[r2SCAN+rVV10] Ca(NH3)(H5BN)2 (P21/c): gap slope with pressure = 81.4 meV/GPa, theoretical gap slope with log volume = -1.31 eV, theoretical least direct gap slope with log volume = 0.91 eV, hydrostatic bulk modulus = 16.2 GPa